Computed values

r2SCAN meta-GGA gives NaGeB₃ (Pa-3) a bulk elastic modulus of 106 GPa.

r2SCAN meta-GGA gives SrZnSbH (R-3m) a bulk elastic modulus of 44 GPa.